Calculated properties

| crystal | symmetry | case | functional | remark | result |
|---|---|---|---|---|---|
| amorphous-phase In₂O₃ | - | In atom (bonded to 6 O; 2.58 Å from the defect) at two interstitial H from a split H2 (charge 0; as one H on metal and a hydroxyl; the metals nearest to either H are In at 1.9 Å, In at 2.1 Å, In at 2.6 Å, In at 2.6 Å and In at 3.1 Å) | HSE06 on r2SCAN geometries | such values missed their lab check, which had only other elements; a learned potential made the glass; includes a lasting rearrangement of the glass | quadrupole coupling constant C_Q of ¹¹⁵In -155 MHz |
| reaction Ir(C2H4)2(Cp)* → Ir(cyclo[CCHCHCHCH])(C2H4)2* + H* on Ir(111) precovered with 5.6 NH per nm² | - | 1.61 nm² surface supercell | optB88-vdW//rev-vdW-DF2 | the same calculation in rev-vdW-DF2 missed its lab check on clean surfaces' barriers; the layer rearranges into a lower form than its reference; counts from the reactant's rearranged layer; the search may have missed a lower arrangement of the layer | activation energy from the adsorbed reactant 0.77 eV |
| alpha-quartz GeO2 | P3121 | Si on Ge's site next to Y on Ge's site, charge 0, spin 1/2, about C1 symmetry, nucleus: Ge with 4 O at 1.73 to 1.74 Å, 4.42 Å from the atom with the most spin | HSE06 | a lower, rearranged state exists; the isotropic part lacks core polarization | ⁷³Ge hyperfine principal value A_1 (ordered by increasing magnitude) 0.71 MHz; ⁷³Ge hyperfine principal value A_2 (ordered by magnitude) 0.76 MHz; ⁷³Ge principal hyperfine coupling constant (largest in magnitude) 0.78 MHz |
| Cr monomer at a close-packed step on Al(100) | - | - | r2SCAN+rVV10 | this method missed its lab check on metal adatoms | ΔE_ads at the bottom of the step, from the free atom (negative for exothermic adsorption) -2.903 eV |
| Mg3CdTe4 | P-43m | F on Te's site, an ordered alloy, with the pure elements as reservoirs | r2SCAN+rVV10 with HSE06 band edges | not checked against measurements | formation energy with the Fermi level at midgap -2.40 eV; most stable charge state with the Fermi level at midgap 1 e |
| oxidation of the Cd–S bond in the CdS cluster model Cd(OH)(H₂O)₂-SH by H₂O₂ in aqueous solution | - | 3 more waters included explicitly, 1 mol dm⁻³ etchant, oxidation proceeds stepwise | B3LYP-D4/C-PCM | this method missed its lab check; the metal has fewer neighbors than in many solids, so may react far more easily than its film; the metal may hold too few waters; ωB97M-V's barriers on metals are below measured ones | Gibbs free energy at 25 °C of the upper point relative to the lower point (points taken from the ωB97M-V barrier) 99.2 kJ mol⁻¹ |
| amorphous GaZnO_x (Ga/Zn = 1/5) | - | Zn atom (bonded to 4 O at 1.95 to 1.99 Å) (the higher in coupling of 2 such), quenched sample no. 7, free of defects | HSE06 on r2SCAN geometries | such values missed their lab check; a learned potential made the glass | QCC C_Q for Zn-67 14.1 MHz |
| AlH₂Cl/RuAl(110) with mixed Al/Ru termination | - | - | detailed balance with unit sticking on optB88-vdW//rev-vdW-DF2 | the same calculation in rev-vdW-DF2 missed its lab check on binding energies | base-10 logarithm of the desorption rate constant in s⁻¹ at 200 °C -22.0; base-10 logarithm of the desorption rate constant in s⁻¹ at 300 °C -15.4; base-10 logarithm of the desorption rate constant in s⁻¹ at 400 °C -10.8 |
| amorphous oxide with a metal composition of In:Ga:Zn = 1:1:2 | - | O atom (bonded to 2 In, 1 Ga and 1 Zn; 3.22 Å from the defect) at an O vacancy (charge +2; the missing O was bonded to 1 Ga and 3 Zn; nearest metals Zn at 1.7 Å, Zn at 2.4 Å, Ga at 2.4 Å, Zn at 3.0 Å and Ga at 3.3 Å) | LAK on r2SCAN geometries | such values missed their lab check; a learned potential made the glass; includes a lasting rearrangement of the glass; the sign means little, as η is near 1 | NQCC C_Q for ¹⁷O 1.82 MHz |
| aluminum arsenide (AlAs) | - | magnesium interstitial (Mgᵢ), charge state +2 | PBEsol (partly with r2SCAN force constants) + T-matrix | not checked against measurements; the defect's scattering is probably a little low; a charged defect's resonance can depend on the cell's size | lowest resonant phonon-scattering frequency, sharp or broad, from the scattering phase shifts 4.0 THz |
| O vacancy with added F near the interface of nitrided SiO2 on the polar faces of 4H-SiC | - | 0.9 Å from interface 1 on the nitrided amorphous SiO₂ side, Si face (0001) of 4H-SiC | HSE06 | one site in one model; this method missed its lab check | position of the +1/0 charge transition level relative to the valence-band maximum of 4H-SiC 2.34 eV; position of the 0/-1 charge transition level relative to the valence-band maximum of 4H-SiC 2.75 eV |
| bare Cu(111) | - | reaction CoCp(CO)2 → Co(C5H5)(CO)* + CO* (dissociative adsorption), 0.88 nm² cell | r2SCAN+rVV10 | not checked against measurements; a structure isn't fully relaxed | adsorption energy prior to reaction, negative for binding -1.33 eV; reaction energy from separated reactants to product -1.54 eV |
| gaseous Te(NH2)(NHtBu)⁻ | - | doublet, anion of: amido(tert-butylamido)tellurium | ωB97X-D3(BJ) | - | centre-to-ligand Te–N distance 2.231 Å; N–Te–N interatomic angle 153 ° |
| a single Na adatom on Si(100)-(2×1), with one H on each dimer atom | - | - | GGA-PBEsol | the same calculation in r2SCAN+rVV10 missed its lab check on barriers | minimum activation energy for surface diffusion by hopping 0.044 eV; E_d (hopping, second easiest direction) 0.325 eV |
| saddle point for the gas-phase ZrF₄ + SiH₂Cl₂ → ZrHF₃ + SiHCl₂F ligand-exchange reaction | - | reaction step 2 of 2 on the singlet potential energy surface | ωB97X-D3(BJ) | - | r_Zr–F (bond cleaved in the reaction) 2.42 Å; Mayer bond order of the Zr–F bond broken in the reaction 0.15; r_Si–H (bond cleaved in the reaction) 2.35 Å; Mayer bond order of the Si–H bond broken in the reaction 0.11; r(Zr–H) for the bond made in the reaction 1.88 Å; Mayer bond order of the Zr–H bond formed in the reaction 0.83 |
| Si dangling bond back-bonded to three O atoms near the SiO₂/Si(001) interface | - | 3.1 Å into the amorphous SiO2 from interface 1, total charge 0, reaction: Si• + HCl → Si-Cl + H | RPBE + transition-state theory with a kT/h prefactor | one path at one site in one model; not checked against measurements | log10 of the ZPE-corrected forward rate constant in s⁻¹ at 125 °C 9.3; log10 of the ZPE-corrected forward rate constant in s⁻¹ at 400 °C 11.0; log10 of the ZPE-corrected reverse rate constant in s⁻¹ at 125 °C 5.7; log10 of the ZPE-corrected reverse rate constant in s⁻¹ at 400 °C 8.8 |
| alpha-Al2O3 | R-3c | Tc on Al's site, net spin 2 μB at charge 0 and 1 μB at charge -1 | r²SCAN | this method missed its lab check | (-/0) defect level above the top of the valence band 4.78 eV; (-/0) defect level below the bottom of the conduction band 2.37 eV |
| reaction between H₃PO₄ and Mo(O)₂(OH)(NHMo(O)₂(OH)) forming P(O)(OH)₂(OMo(O)₂(OH)) and Mo(O)₂(OH)(NH₂) in aqueous solution | - | 1 molar in pure water, molecules treated as undissociated, explicit solvent omitted | r2SCAN-D4/SMD//B3LYP-D4 | checked against only a few measurements | free-energy change ΔG from reactants to products at 25 °C -56.5 kJ mol⁻¹ |
| wurtzite AlN | P63mc | B on Al's site next to C on N's site, charge 0, spin 1/2, about C1 symmetry, nucleus: Al with 3 N at 1.87 to 1.91 Å and 1 C at 2.02 Å, 2.02 Å from the atom with the most spin | DD-PBE0 on HSE06 geometries | the isotropic part lacks core polarization | isotropic component of the aluminum-27 hyperfine interaction 1.63 MHz; ²⁷Al dipolar hyperfine coupling b (A_∥ = a_iso + 2b) 6.43 MHz |
| ferroelectric Pca2_1 HfO₂(001) film sandwiched between O-terminated RuO₂(100) electrodes under short-circuit conditions | - | 8 cation planes thick, rutile RuO2 strained to fit the film, abrupt single-domain model, polarization counted from cubic fluorite, polarized from bottom to top, with one O moved from the film's outermost layer into the electrode at the top interface, one per 79 Å², neutral cell | r2SCAN+rVV10 | this method missed its lab check; an electrode reconstructed; an energy is sensitive to spin | film-to-electrode O transfer energy ΔE 5.56 eV |
| amorphous In-Ga-Zn oxide (In:Ga:Zn = 3:1:1) | - | O atom (bonded to 2 In and 1 Zn; to 2 In and 2 Zn without the defect; 3.19 Å from the defect) at an O vacancy (charge +2; the missing O was bonded to 2 In and 2 Zn; nearest metals Zn at 2.1 Å, In at 2.2 Å, In at 2.4 Å, Zn at 3.1 Å and In at 3.8 Å) | LAK on r2SCAN geometries | such values missed their lab check; a learned potential made the glass | NQCC C_Q for ¹⁷O 3.76 MHz |
| the gas-phase ligand exchange ScBr3 + SiCl(CH3)3 → ScBr2Cl + SiBr(CH3)3 | - | - | PW6B95-D3(BJ)//ωB97X-D3(BJ) | not checked against measurements; the saddle lies below the separated products | ΔH‡(298 K) relative to separated reactants on the singlet surface -10.0 kJ mol⁻¹ |
| amorphous oxide with a metal composition of In:Ga:Zn = 5:1:3 | - | In atom (neighbours O at 2.06, 2.13, 2.16 and 2.20 Å; H at 1.85 Å; nearest metal Zn at 3.10 Å; 1.85 Å from the defect) at an O vacancy holding one H (charge -1; as H on metal; the missing O was bonded to 4 In; nearest metals In at 1.8 Å, In at 1.9 Å, In at 2.1 Å, In at 2.8 Å and Ga at 3.7 Å) | r²SCAN | such values missed their lab check, which had only other elements; a learned potential made the glass; it may ionize in a larger cell; metals trap two of the electrons, and in HSE06 such forms are almost never as stable as charge +1 | quadrupole coupling constant C_Q of ¹¹⁵In 141 MHz; EFG asymmetry parameter η 0.54 |
| hydroxylated monoclinic HfO₂(1̄11), with 2.3 terminal OH, 2.3 bridging OH and 2.3 H₂O per nm² | - | reaction O-H* + WF6 → O-WF5* + HF (first ligand exchange), 1.31 nm² surface cell | HSE06-D3(BJ)//r2SCAN+rVV10 | not checked against measurements; other bonds change too | reaction energy after byproduct desorption, relative to the separated reactants -1.40 eV |